First-principles data

- Ni3ZnB2 in C2/m, r2SCAN structure, axes b < c < a: HSE06 + Boltzmann transport with a constant mean free path (remark: the same calculation in r2SCAN missed its lab check) orientationally averaged weak-field ordinary Hall coefficient at 295 K 0.266 ×10⁻¹⁰ m³/C
- Hf5Sn4 in P63/mcm, r2SCAN structure: PBEsol + Boltzmann transport with a constant mean free path (remark: the same calculation in r2SCAN missed its lab check; so anisotropic that a polycrystal's value can lie far from the mean) weak-field ordinary Hall coefficient at 295 K with the magnetic field along the a axis 3.51 ×10⁻¹⁰ m³/C, ordinary weak-field Hall coefficient at 295 K with the field along the c axis (negative for electron-like carriers) 2.72 ×10⁻¹⁰ m³/C, orientationally averaged weak-field ordinary Hall coefficient at 295 K 3.25 ×10⁻¹⁰ m³/C
- AlB2-type niobium diboride, r²SCAN geometry: r²SCAN + SOC + Boltzmann transport with a constant mean free path (remark: the same calculation in r2SCAN missed its lab check) weak-field ordinary Hall coefficient at 295 K with the magnetic field along the a axis -1.44 ×10⁻¹⁰ m³/C, ordinary weak-field Hall coefficient at 295 K with the field along the c axis (negative for electron-like carriers) -0.777 ×10⁻¹⁰ m³/C, orientationally averaged weak-field ordinary Hall coefficient at 295 K -1.22 ×10⁻¹⁰ m³/C
- Nb$_2$La$_3$N$_6$ in I4/mmm, r²SCAN geometry: PBEsol + Boltzmann transport with a constant mean free path (remark: the same calculation in r2SCAN missed its lab check; so anisotropic that a polycrystal's value can lie far from the mean) weak-field ordinary Hall coefficient at 295 K with the magnetic field along the a axis -21.5 ×10⁻¹⁰ m³/C, ordinary weak-field Hall coefficient at 295 K with the field along the c axis (negative for electron-like carriers) -9.06 ×10⁻¹⁰ m³/C, orientationally averaged weak-field ordinary Hall coefficient at 295 K -17.3 ×10⁻¹⁰ m³/C
- In$_{11}$Sr$_3$ in Immm, r2SCAN-optimized geometry with lattice parameters a < b < c: r²SCAN + SOC + Boltzmann transport with a constant mean free path (remark: the same calculation in r2SCAN missed its lab check; a component's sign depends on the scattering that is assumed) weak-field ordinary Hall coefficient at 295 K with the magnetic field along the a axis 1.57 ×10⁻¹⁰ m³/C, low-field Hall coefficient R$_0$ for H ∥ b at T = 295 K 3.85 ×10⁻¹⁰ m³/C, ordinary weak-field Hall coefficient at 295 K with the field along the c axis (negative for electron-like carriers) -3.33 ×10⁻¹⁰ m³/C, orientationally averaged weak-field ordinary Hall coefficient at 295 K 0.700 ×10⁻¹⁰ m³/C
- PbSr in Cmcm, at the r2SCAN equilibrium geometry, lattice constants ordered c < a < b: LAK + Boltzmann transport with a constant relaxation time (remark: the same calculation in r2SCAN missed its lab check on Hall coefficients for a constant mean free path; a component's sign depends on the scattering that is assumed; so anisotropic that a polycrystal's value can lie far from the mean) weak-field ordinary Hall coefficient at 295 K with the magnetic field along the a axis -16.5 ×10⁻¹⁰ m³/C, low-field Hall coefficient R$_0$ for H ∥ b at T = 295 K 10.4 ×10⁻¹⁰ m³/C, ordinary weak-field Hall coefficient at 295 K with the field along the c axis (negative for electron-like carriers) -2.10 ×10⁻¹⁰ m³/C, orientationally averaged weak-field ordinary Hall coefficient at 295 K -2.74 ×10⁻¹⁰ m³/C
- Y$_4$C$_5$ in Pbam, at the r2SCAN equilibrium geometry, lattice constants ordered c < a < b: r²SCAN + Boltzmann transport with a constant mean free path (remark: this method missed its lab check) weak-field ordinary Hall coefficient at 295 K with the magnetic field along the a axis -2.32 ×10⁻¹⁰ m³/C, low-field Hall coefficient R$_0$ for H ∥ b at T = 295 K -3.98 ×10⁻¹⁰ m³/C, ordinary weak-field Hall coefficient at 295 K with the field along the c axis (negative for electron-like carriers) 10.8 ×10⁻¹⁰ m³/C, orientationally averaged weak-field ordinary Hall coefficient at 295 K 1.51 ×10⁻¹⁰ m³/C
- YMgAl in P-62m, r2SCAN structure: LAK + Boltzmann transport with a constant mean free path (remark: the same calculation in r2SCAN missed its lab check; the mean Hall coefficient's sign depends on the scattering that is assumed; so anisotropic that a polycrystal's value can lie far from the mean) weak-field ordinary Hall coefficient at 295 K with the magnetic field along the a axis -34.8 ×10⁻¹⁰ m³/C, ordinary weak-field Hall coefficient at 295 K with the field along the c axis (negative for electron-like carriers) 20.7 ×10⁻¹⁰ m³/C, orientationally averaged weak-field ordinary Hall coefficient at 295 K -16.3 ×10⁻¹⁰ m³/C
- MoSi2-type PdTi$_2$ in I4/mmm, r²SCAN geometry: r²SCAN + SOC + Boltzmann transport with a constant mean free path (remark: the same calculation in r2SCAN missed its lab check) weak-field ordinary Hall coefficient at 295 K with the magnetic field along the a axis 0.636 ×10⁻¹⁰ m³/C, ordinary weak-field Hall coefficient at 295 K with the field along the c axis (negative for electron-like carriers) -0.294 ×10⁻¹⁰ m³/C, orientationally averaged weak-field ordinary Hall coefficient at 295 K 0.326 ×10⁻¹⁰ m³/C
- Os$_3$LuB$_2$ in P6/mmm, r²SCAN geometry: r²SCAN + SOC + Boltzmann transport with a constant mean free path (remark: the same calculation in r2SCAN missed its lab check; the mean Hall coefficient's sign depends on the scattering that is assumed) weak-field ordinary Hall coefficient at 295 K with the magnetic field along the a axis 0.882 ×10⁻¹⁰ m³/C, ordinary weak-field Hall coefficient at 295 K with the field along the c axis (negative for electron-like carriers) 1.02 ×10⁻¹⁰ m³/C, orientationally averaged weak-field ordinary Hall coefficient at 295 K 0.929 ×10⁻¹⁰ m³/C
- AuScGe in P6$_3$mc, r²SCAN geometry: HSE06 + Boltzmann transport with a constant relaxation time (remark: the same calculation in r2SCAN missed its lab check on Hall coefficients for a constant mean free path; its Fermi surface is small, so slight doping could change this greatly; a component's sign depends on the scattering that is assumed) weak-field ordinary Hall coefficient at 295 K with the magnetic field along the a axis 259 ×10⁻¹⁰ m³/C, ordinary weak-field Hall coefficient at 295 K with the field along the c axis (negative for electron-like carriers) 357 ×10⁻¹⁰ m³/C, orientationally averaged weak-field ordinary Hall coefficient at 295 K 292 ×10⁻¹⁰ m³/C
- InPd in Pm$\bar{3}$m: PBEsol + Boltzmann transport with electron-phonon scattering (remark: the same calculation in r2SCAN missed its lab check on Hall coefficients for a constant mean free path) ordinary low-field Hall coefficient R$_H$ at 295 K (negative for electrons) 0.719 ×10⁻¹⁰ m³/C, phonon-limited μ$_H$(295 K) 6.0 cm²/Vs
- Mo$_3$Se$_4$ in R$\bar{3}$, r²SCAN geometry: r²SCAN + Boltzmann transport with a constant relaxation time (remark: this method missed its lab check on Hall coefficients for a constant mean free path) weak-field ordinary Hall coefficient at 295 K with the magnetic field along the a axis 17.5 ×10⁻¹⁰ m³/C, ordinary weak-field Hall coefficient at 295 K with the field along the c axis (negative for electron-like carriers) 34.1 ×10⁻¹⁰ m³/C, orientationally averaged weak-field ordinary Hall coefficient at 295 K 23.1 ×10⁻¹⁰ m³/C
- SrAu2Si2 in I4/mmm, r2SCAN structure: HSE06 + Boltzmann transport with a constant mean free path (remark: the same calculation in r2SCAN missed its lab check) weak-field ordinary Hall coefficient at 295 K with the magnetic field along the a axis 0.368 ×10⁻¹⁰ m³/C, ordinary weak-field Hall coefficient at 295 K with the field along the c axis (negative for electron-like carriers) -0.420 ×10⁻¹⁰ m³/C, orientationally averaged weak-field ordinary Hall coefficient at 295 K 0.105 ×10⁻¹⁰ m³/C
- CuZr$_2$ in C2/m, r2SCAN-relaxed structure, b < c < a: r²SCAN + Boltzmann transport with a constant relaxation time (remark: this method missed its lab check on Hall coefficients for a constant mean free path; the mean Hall coefficient's sign depends on the scattering that is assumed) orientationally averaged weak-field ordinary Hall coefficient at 295 K -1.33 ×10⁻¹⁰ m³/C
- BaPd2Sb2 in P4/nmm, r2SCAN structure: HSE06 + Boltzmann transport with a constant relaxation time (remark: the same calculation in r2SCAN missed its lab check on Hall coefficients for a constant mean free path; so anisotropic that a polycrystal's value can lie far from the mean) weak-field ordinary Hall coefficient at 295 K with the magnetic field along the a axis -1.67 ×10⁻¹⁰ m³/C, ordinary weak-field Hall coefficient at 295 K with the field along the c axis (negative for electron-like carriers) -1.36 ×10⁻¹⁰ m³/C, orientationally averaged weak-field ordinary Hall coefficient at 295 K -1.57 ×10⁻¹⁰ m³/C
- TiBe in Pm-3m: RPBE + Boltzmann transport with electron-phonon scattering (remark: the same calculation in r2SCAN missed its lab check on Hall coefficients for a constant mean free path) ordinary low-field Hall coefficient R$_H$ at 295 K (negative for electrons) 14.0 ×10⁻¹⁰ m³/C, phonon-limited μ$_H$(295 K) 58 cm²/Vs
- purple plague (AuAl2) in Fm-3m, r2SCAN structure: LAK + Boltzmann transport with a constant mean free path (remark: the same calculation in r2SCAN missed its lab check) ordinary low-field Hall coefficient R$_H$ at 295 K (negative for electrons) 1.97 ×10⁻¹⁰ m³/C
- PbSr$_2$Ge$_2$ in Cmmm, relaxed using the r2SCAN functional, a the shortest axis and b the longest: LAK + Boltzmann transport with a constant relaxation time (remark: the same calculation in r2SCAN missed its lab check on Hall coefficients for a constant mean free path; a component's sign depends on the scattering that is assumed) weak-field ordinary Hall coefficient at 295 K with the magnetic field along the a axis 1.80 ×10⁻¹⁰ m³/C, low-field Hall coefficient R$_0$ for H ∥ b at T = 295 K -0.363 ×10⁻¹⁰ m³/C, ordinary weak-field Hall coefficient at 295 K with the field along the c axis (negative for electron-like carriers) 3.85 ×10⁻¹⁰ m³/C, orientationally averaged weak-field ordinary Hall coefficient at 295 K 1.76 ×10⁻¹⁰ m³/C
- NiLuB$_4$ in Pbam, at the r2SCAN equilibrium geometry, lattice constants ordered c < a < b: PBEsol + Boltzmann transport with a constant mean free path (remark: the same calculation in r2SCAN missed its lab check; the mean Hall coefficient's sign depends on the scattering that is assumed; so anisotropic that a polycrystal's value can lie far from the mean) weak-field ordinary Hall coefficient at 295 K with the magnetic field along the a axis -2.84 ×10⁻¹⁰ m³/C, low-field Hall coefficient R$_0$ for H ∥ b at T = 295 K -3.40 ×10⁻¹⁰ m³/C, ordinary weak-field Hall coefficient at 295 K with the field along the c axis (negative for electron-like carriers) 4.13 ×10⁻¹⁰ m³/C, orientationally averaged weak-field ordinary Hall coefficient at 295 K -0.704 ×10⁻¹⁰ m³/C
- AuLa in Cmcm, a < c < b: r²SCAN + Boltzmann transport with electron-phonon scattering (remark: this method missed its lab check on Hall coefficients for a constant mean free path) weak-field ordinary Hall coefficient at 295 K with the magnetic field along the a axis -2.08 ×10⁻¹⁰ m³/C, low-field Hall coefficient R$_0$ for H ∥ b at T = 295 K -2.59 ×10⁻¹⁰ m³/C, ordinary weak-field Hall coefficient at 295 K with the field along the c axis (negative for electron-like carriers) -2.19 ×10⁻¹⁰ m³/C, orientationally averaged weak-field ordinary Hall coefficient at 295 K -2.29 ×10⁻¹⁰ m³/C, lattice-scattering-limited Hall mobility at 295 K based on averages over directions 9.7 cm²/Vs
- BaBi3 in Pm-3m, r2SCAN structure: PBEsol + Boltzmann transport with a constant relaxation time (remark: the same calculation in r2SCAN missed its lab check on Hall coefficients for a constant mean free path; without dispersion, so weakly bound layers or chains may lie too far apart; the lattice has imaginary phonons at 295 K in one or more functionals) ordinary low-field Hall coefficient R$_H$ at 295 K (negative for electrons) 1.55 ×10⁻¹⁰ m³/C
- Li2AuBi in F-43m, r2SCAN structure: r²SCAN + Boltzmann transport with a constant relaxation time (remark: this method missed its lab check on Hall coefficients for a constant mean free path; the lattice has imaginary phonons at 295 K in one or more functionals) ordinary low-field Hall coefficient R$_H$ at 295 K (negative for electrons) -8.99 ×10⁻¹⁰ m³/C
- BaMgSi in P4/nmm, r2SCAN structure: r²SCAN + Boltzmann transport with a constant mean free path (remark: this method missed its lab check; its Fermi surface is small, so slight doping could change this greatly; the mean Hall coefficient's sign depends on the scattering that is assumed; the bands' parts of the mean Hall coefficient nearly cancel, so unequal scattering could change even its sign; so anisotropic that a polycrystal's value can lie far from the mean) weak-field ordinary Hall coefficient at 295 K with the magnetic field along the a axis -14.8 ×10⁻¹⁰ m³/C, ordinary weak-field Hall coefficient at 295 K with the field along the c axis (negative for electron-like carriers) 36.2 ×10⁻¹⁰ m³/C, orientationally averaged weak-field ordinary Hall coefficient at 295 K 2.22 ×10⁻¹⁰ m³/C
- Mg3TiNi2 in Fd-3m, r2SCAN structure: LAK + Boltzmann transport with a constant mean free path (remark: the same calculation in r2SCAN missed its lab check) ordinary low-field Hall coefficient R$_H$ at 295 K (negative for electrons) 2.62 ×10⁻¹⁰ m³/C
- Pt$_3$Nb$_5$O in P6$_3$/mcm, r²SCAN geometry: LAK + Boltzmann transport with a constant mean free path (remark: the same calculation in r2SCAN missed its lab check; the mean Hall coefficient's sign depends on the scattering that is assumed; may not be converged; so anisotropic that a polycrystal's value can lie far from the mean) weak-field ordinary Hall coefficient at 295 K with the magnetic field along the a axis 3.98 ×10⁻¹⁰ m³/C, ordinary weak-field Hall coefficient at 295 K with the field along the c axis (negative for electron-like carriers) 6.88 ×10⁻¹⁰ m³/C, orientationally averaged weak-field ordinary Hall coefficient at 295 K 4.95 ×10⁻¹⁰ m³/C
- Cu3P in P63cm, r2SCAN structure: PBEsol + Boltzmann transport with a constant mean free path (remark: the same calculation in r2SCAN missed its lab check; a component's sign depends on the scattering that is assumed) weak-field ordinary Hall coefficient at 295 K with the magnetic field along the a axis 22.5 ×10⁻¹⁰ m³/C, ordinary weak-field Hall coefficient at 295 K with the field along the c axis (negative for electron-like carriers) 89.8 ×10⁻¹⁰ m³/C, orientationally averaged weak-field ordinary Hall coefficient at 295 K 44.9 ×10⁻¹⁰ m³/C
- LaRhAs in I41md, r2SCAN structure: LAK + Boltzmann transport with a constant relaxation time (remark: the same calculation in r2SCAN missed its lab check on Hall coefficients for a constant mean free path; a component's sign depends on the scattering that is assumed) weak-field ordinary Hall coefficient at 295 K with the magnetic field along the a axis 3.56 ×10⁻¹⁰ m³/C, ordinary weak-field Hall coefficient at 295 K with the field along the c axis (negative for electron-like carriers) -0.828 ×10⁻¹⁰ m³/C, orientationally averaged weak-field ordinary Hall coefficient at 295 K 2.10 ×10⁻¹⁰ m³/C
- CuS2 in Pnnm, r2SCAN structure, axes c < a < b: LAK + Boltzmann transport with a constant relaxation time (remark: the same calculation in r2SCAN missed its lab check on Hall coefficients for a constant mean free path) weak-field ordinary Hall coefficient at 295 K with the magnetic field along the a axis 1.70 ×10⁻¹⁰ m³/C, low-field Hall coefficient R$_0$ for H ∥ b at T = 295 K 2.09 ×10⁻¹⁰ m³/C, ordinary weak-field Hall coefficient at 295 K with the field along the c axis (negative for electron-like carriers) 2.90 ×10⁻¹⁰ m³/C, orientationally averaged weak-field ordinary Hall coefficient at 295 K 2.23 ×10⁻¹⁰ m³/C
- KCu2Se2 in I4/mmm, r2SCAN structure: HSE06 + Boltzmann transport with a constant mean free path (remark: the same calculation in r2SCAN missed its lab check; so anisotropic that a polycrystal's value can lie far from the mean) weak-field ordinary Hall coefficient at 295 K with the magnetic field along the a axis 3.93 ×10⁻¹⁰ m³/C, ordinary weak-field Hall coefficient at 295 K with the field along the c axis (negative for electron-like carriers) 2.23 ×10⁻¹⁰ m³/C, orientationally averaged weak-field ordinary Hall coefficient at 295 K 3.36 ×10⁻¹⁰ m³/C
- Mg5Tl2 in Ibam, r2SCAN structure, axes c < a < b: PBEsol + Boltzmann transport with a constant relaxation time (remark: the same calculation in r2SCAN missed its lab check on Hall coefficients for a constant mean free path) weak-field ordinary Hall coefficient at 295 K with the magnetic field along the a axis -1.73 ×10⁻¹⁰ m³/C, low-field Hall coefficient R$_0$ for H ∥ b at T = 295 K -1.54 ×10⁻¹⁰ m³/C, ordinary weak-field Hall coefficient at 295 K with the field along the c axis (negative for electron-like carriers) -0.081 ×10⁻¹⁰ m³/C, orientationally averaged weak-field ordinary Hall coefficient at 295 K -1.12 ×10⁻¹⁰ m³/C
- niobium monoxide in Pm$\bar{3}$m, r²SCAN geometry: PBEsol + Boltzmann transport with a constant mean free path (remark: the same calculation in r2SCAN missed its lab check; the mean Hall coefficient's sign depends on the scattering that is assumed) ordinary low-field Hall coefficient R$_H$ at 295 K (negative for electrons) -1.16 ×10⁻¹⁰ m³/C